Simulation summary

With r2SCAN+rVV10, we obtain for a surface Rh atom (bonded to 9 Rh, and to C of the adsorbate; 0.1 Å above the adsorbate-free surface's top heavy atom) beside intact adsorbed HCHO on uncovered (111) face of rhodium (adsorbate coverage of 1.01 per nm²) a shortest Rh-Rh bond distance of 2.65 Å, a longest Rh-Rh bond distance of 2.74 Å and a substrate–adsorbate bond distance d(Rh–C) of 2.06 Å.